First-principles data

[LDA] ZnNi2Sb (space group Fm-3m): V/N = 13.1 Å^3/atom
[r²SCAN] HfTa2Nb3C6 (space group P4/mmm): V/N = 11.4 Å^3/atom